{"formula": "lone Ag atom on free-standing graphene with a V3 trivacancy", "case": "adatom at its binding site", "xc": "r²SCAN+rVV10", "remark": "this method missed its lab check", "normal distance to the central plane of the 2D layer [angstrom]": 1.46}
{"formula": "single Sb atom on free-standing graphene with a four-atom hole made by removing one C and the three atoms bonded to it, whose 6 rim atoms each carry one H", "case": "at the site of strongest binding", "xc": "r²SCAN+rVV10", "normal distance to the central plane of the 2D layer [angstrom]": 1.73, "Bader charge of Sb [e]": 0.72, "Hirshfeld spin population of Sb, N↑ − N↓ [Bohr magnetons]": 0.82, "net magnetic moment (spin) [Bohr magnetons]": 1, "distance of closest approach between Sb and C atoms [angstrom]": 2.17}
{"formula": "isolated Pd atom on free-standing monolayer h-BN with a tetravacancy (one N and its 3 neighbours removed) whose 6 rim sites are occupied by O", "case": "adatom at its binding site", "xc": "r²SCAN+rVV10", "remark": "this method missed its lab check", "normal distance to the central plane of the 2D layer [angstrom]": 0.75}
{"formula": "one calcium atom on an unsupported, defect-free monolayer of 1H-WS₂", "case": "adatom at its binding site", "xc": "r²SCAN+rVV10", "remark": "this method missed its lab check", "normal distance to the central plane of the 2D layer [angstrom]": 3.61}
{"formula": "single Pt atom on freestanding graphene with a divacancy reconstructed into three pentagons and three heptagons", "case": "adatom at its binding site", "xc": "r²SCAN+rVV10", "remark": "this method missed its lab check", "normal distance to the central plane of the 2D layer [angstrom]": 1.96}
{"formula": "one Ca atom on free-standing pristine monolayer 1H-TaS2", "case": "where it lands", "xc": "rev-vdW-DF2", "remark": "the same calculation in r2SCAN+rVV10 missed its lab check", "normal distance to the central plane of the 2D layer [angstrom]": 3.17}
{"formula": "one Ru atom on free-standing graphene with a Stone-Wales defect", "case": "where it lands", "xc": "r²SCAN+rVV10", "remark": "this method missed its lab check", "normal distance to the central plane of the 2D layer [angstrom]": 1.17}
{"formula": "single Au atom on free-standing graphene with a four-atom hole made by removing one C and the three atoms bonded to it, whose 6 rim atoms each carry one H", "case": "transition state for permeation through the layer", "xc": "r²SCAN+rVV10", "remark": "the highest hop lies on one face, not in the crossing", "normal distance to the central plane of the 2D layer [angstrom]": 1.56, "Bader charge of Au [e]": -0.01, "Hirshfeld spin population of Au, N↑ − N↓ [Bohr magnetons]": 0.24, "net magnetic moment (spin) [Bohr magnetons]": 1, "distance of closest approach between Au and C atoms [angstrom]": 2.20, "sheet distortion energy (E_dist) [eV]": 1.22}
{"formula": "one Pd atom on free-standing nanoporous graphene with a H-terminated one-ring pore (6 C atoms removed, 6 rim atoms each bonded to one H)", "case": "transition state for permeation through the layer", "xc": "r²SCAN+rVV10", "normal distance to the central plane of the 2D layer [angstrom]": 0.00, "Bader charge of Pd [e]": 0.07, "Hirshfeld spin population of Pd, N↑ − N↓ [Bohr magnetons]": 0.00, "net magnetic moment (spin) [Bohr magnetons]": 0, "distance of closest approach between Pd and H atoms [angstrom]": 1.93, "sheet distortion energy (E_dist) [eV]": 0.26}
{"formula": "one Rh atom on free-standing monolayer 1H-TaS2 with one Ta vacancy", "case": "at the transition state for passing through", "xc": "rev-vdW-DF2", "normal distance to the central plane of the 2D layer [angstrom]": 1.93, "Bader charge of Rh [e]": 0.36, "Hirshfeld spin population of Rh, N↑ − N↓ [Bohr magnetons]": 0.00, "net magnetic moment (spin) [Bohr magnetons]": 0, "distance of closest approach between Rh and S atoms [angstrom]": 2.21, "sheet distortion energy (E_dist) [eV]": 0.80}
{"formula": "isolated Pd atom on a suspended pristine 1T-HfS₂ monolayer", "case": "adatom at its binding site", "xc": "r²SCAN+rVV10", "remark": "this method missed its lab check", "normal distance to the central plane of the 2D layer [angstrom]": 2.05}
{"formula": "one Rh atom on free-standing pristine monolayer 1T-ZrS2", "case": "at the transition state for passing through", "xc": "r²SCAN+rVV10", "normal distance to the central plane of the 2D layer [angstrom]": 0.05, "Bader charge of Rh [e]": -0.05, "Hirshfeld spin population of Rh, N↑ − N↓ [Bohr magnetons]": 0.20, "net magnetic moment (spin) [Bohr magnetons]": 1, "distance of closest approach between Rh and S atoms [angstrom]": 2.38, "distance of closest approach between Rh and Zr atoms [angstrom]": 2.50}
{"formula": "single Y atom on free-standing monolayer 1H-MoSe₂ with a single Mo vacancy", "case": "adatom at its binding site", "xc": "r²SCAN+rVV10", "remark": "this method missed its lab check", "normal distance to the central plane of the 2D layer [angstrom]": 2.97}
{"formula": "isolated Sr atom on a suspended pristine 1T-HfSe₂ monolayer", "case": "transition state for permeation through the layer", "xc": "r²SCAN+rVV10", "normal distance to the central plane of the 2D layer [angstrom]": 0.28, "Bader charge of Sr [e]": 1.36, "distance of closest approach between Sr and Se atoms [angstrom]": 2.87, "distance of closest approach between Sr and Hf atoms [angstrom]": 2.93, "sheet distortion energy (E_dist) [eV]": 4.94}
{"formula": "one lead atom on an unsupported, defect-free monolayer of 1H-WSe₂", "case": "adatom at its binding site", "xc": "r²SCAN+rVV10", "remark": "this method missed its lab check", "normal distance to the central plane of the 2D layer [angstrom]": 4.43}
{"formula": "single K atom on unsupported monolayer hexagonal BN with a one-ring, six-atom pore", "case": "adatom at its binding site", "xc": "r²SCAN+rVV10", "remark": "this method missed its lab check", "normal distance to the central plane of the 2D layer [angstrom]": 0.22}
{"formula": "one Cr atom on a free-standing octahedral (1T) HfSe₂ monolayer missing one Se atom from the upper face and a nearest Se atom from the lower face", "case": "transition state for permeation through the layer", "xc": "r²SCAN+rVV10", "normal distance to the central plane of the 2D layer [angstrom]": 0.31, "Bader charge of Cr [e]": 0.12, "distance of closest approach between Cr and Se atoms [angstrom]": 2.63, "distance of closest approach between Cr and Hf atoms [angstrom]": 2.73, "sheet distortion energy (E_dist) [eV]": 0.40}
{"formula": "one cesium atom on an unsupported, defect-free monolayer of 1H-WSe₂", "case": "transition state for permeation through the layer", "xc": "r²SCAN+rVV10", "normal distance to the central plane of the 2D layer [angstrom]": 0.00, "Bader charge of Cs [e]": 0.51, "Hirshfeld spin population of Cs, N↑ − N↓ [Bohr magnetons]": 0.09, "net magnetic moment (spin) [Bohr magnetons]": 1, "distance of closest approach between Cs and W atoms [angstrom]": 2.50, "distance of closest approach between Cs and Se atoms [angstrom]": 2.83}
{"formula": "Cd adatom on free-standing DV-graphene", "case": "adatom at its binding site", "xc": "r²SCAN+rVV10", "remark": "this method missed its lab check", "normal distance to the central plane of the 2D layer [angstrom]": 2.65}
{"formula": "isolated Rh atom on a suspended pristine 1T-TiS₂ monolayer", "case": "adatom at its binding site", "xc": "r²SCAN+rVV10", "remark": "this method missed its lab check", "normal distance to the central plane of the 2D layer [angstrom]": 1.98}
{"formula": "isolated gallium atom on a free-standing hexagonal BN monolayer with a quadruple vacancy, formed by removing one N atom and the three atoms bonded to it", "case": "adatom at its binding site", "xc": "r²SCAN+rVV10", "remark": "this method missed its lab check", "normal distance to the central plane of the 2D layer [angstrom]": 0.01}
{"formula": "one Ir adatom on freestanding monolayer h-BN with a ring vacancy of six atoms whose 6 edge atoms each bear one H", "case": "transition state for permeation through the layer", "xc": "r²SCAN+rVV10", "remark": "the top is a crossing of two electronic states", "normal distance to the central plane of the 2D layer [angstrom]": 1.51, "Bader charge of Ir [e]": -0.09, "Hirshfeld spin population of Ir, N↑ − N↓ [Bohr magnetons]": 0.93, "net magnetic moment (spin) [Bohr magnetons]": 1, "distance of closest approach between Ir and H atoms [angstrom]": 1.79, "distance of closest approach between Ir and B atoms [angstrom]": 2.10}
{"formula": "one F atom on free-standing graphene with a six-atom hole (one ring) whose 6 rim atoms each carry one H", "case": "where it lands", "xc": "r²SCAN+rVV10", "d⊥ from the sheet midplane [angstrom]": 0.21, "Bader charge on F [e]": -0.83, "magnetic moment in the PAW sphere of F [μB]": 0.00, "nearest-neighbour F(guest)–H(sheet) separation [angstrom]": 1.80, "maximum displacement d_max of any atom in the sheet [angstrom]": 0.06, "net spin moment [Bohr magnetons]": 0.00}
{"formula": "one iron atom on an unsupported, defect-free monolayer of 1H-MoTe₂", "case": "transition state for permeation through the layer", "xc": "r²SCAN+rVV10", "normal distance to the central plane of the 2D layer [angstrom]": 3.49, "Bader charge of Fe [e]": 0.50, "Hirshfeld spin population of Fe, N↑ − N↓ [Bohr magnetons]": 2.95, "net magnetic moment (spin) [Bohr magnetons]": 2, "distance of closest approach between Fe and Te atoms [angstrom]": 2.53, "sheet distortion energy (E_dist) [eV]": 0.36}